{"formula": "orthorhombic perovskite MgGeO3", "xc": "DFT-PBEsol", "remark": "doubtful", "hole effective mass (harmonic mean over directions) [m_e]": 1.423}